Computed values

## rhombohedral ScWN₃ (112̄6) (#161)
r²SCAN results
surface energy: 1.66 J/m²

## monoclinic Al₁₇P₁₈H₃ (311̄) (#8)
r²SCAN results
surface energy: 0.85 J/m²

## monoclinic Mo₄Cr₄Mn₄Si₂₃ (010) (#5), nonmagnetic calculation
r²SCAN results
remark: may be polar
surface energy: 2.10 J/m²

## cubic BaPdSi (210) (#198)
r²SCAN results
surface energy: 0.91 J/m²